Calculated properties

## reactant complex (RC) for the ligand-exchange reaction SiH2I2 + Al(C2H5)3 → SiH2ICH2CH3 + Al(C2H5)2I in the gas phase, total electron spin 0
ωB97X-D3(BJ) results
Al-I distance (bond that the reaction forms): 2.91 Å
Al-I Mayer bond order (bond that the reaction forms): 0.30